Simulation summary

| compound | system | method | remark | Ir 4f7/2 core-level binding energy (CLBE, Fermi-level reference, aligned to one measured peak) [eV] | Ir 4f7/2 relative binding energy (substrate line set to zero) [eV] | Ir 4f7/2 BE shift from the substrate line (initial-state part only) [eV] | final-state contribution to the Ir 4f7/2 core-level shift relative to the substrate peak [eV] |
|---|---|---|---|---|---|---|---|
| Ir(111), with a quarter layer of O in fcc hollows (2×2) | surface Ir atom (bonded to O and 9 Ir, and to Sn of the adsorbate; 1.2 Å below the adsorbate-free surface's top heavy atom) beside intact adsorbed Sn(NMe2)4, coverage 0.98 per nm² | r2SCAN ΔSCF on r2SCAN+rVV10 geometries | its lab check passed, but had no case like this; partly dissociated, with a bond stretched by over 18% | 60.76 | -0.05 | -0.19 | 0.14 |